First-principles data

rhombohedral Bi2Se3 (No. 166), cerium atom occupying a bismuth lattice site by r2SCAN+rVV10 with HSE06 band edges (remark: a further charge may be stable; this method missed its lab check) -> maximum stable charge state 1 e, lowest stable defect charge state 0.00 e
WSe2 (2H, freestanding monolayer, 2% biaxial tension) with F in place of one Se atom by dielectric-dependent range-separated hybrid r2SCAN (remark: a charge is only barely stable) -> highest stable charge state 1 e, lowest thermodynamically stable charge state -1 e
Mg3CdTe4 (P-43m), Mo on Cd's site, an ordered alloy by r2SCAN+rVV10 with HSE06 band edges (remark: a further charge may be stable) -> maximum stable charge state 2 e, lowest stable defect charge state -1 e
cubic In3AlAs4 (No. 215), rhodium atom occupying an indium lattice site, atomically ordered alloy by HSE06 hybrid DFT (remark: a charge may not be stable) -> maximum stable charge state 2 e
cubic MgZn7Se8 (No. 216), niobium atom occupying a zinc lattice site, ordered-alloy cell, site 4b, Se coordination number 4, mean interatomic distance to these Se atoms 2.47 Å by r2SCAN with HSE06 band edges (remark: a further charge may be stable; a charge may not be stable) -> maximum stable charge state 3 e
alpha-As2Se3, scandium atom occupying an arsenic lattice site, 4e Wyckoff site, 3 Se neighbours, mean distance 2.42 Å by DD-RSH-CAM (remark: a further charge may be stable) -> maximum stable charge state 2 e
triclinic Ge4SeS3 (No. 2), aluminum atom occupying a germanium lattice site, chemically ordered alloy, 2i site, 3 S neighbors, mean bond length 2.44 Å by r2SCAN+rVV10 with HSE06 band edges (remark: this method missed its lab check) -> maximum stable charge state 1 e, lowest stable defect charge state -1 e
cubic InAl3As4 (No. 215), barium atom occupying an aluminum lattice site, atomically ordered alloy by DD-RSH-CAM (remark: a charge may not be stable; this method missed its lab check) -> maximum stable charge state 2 e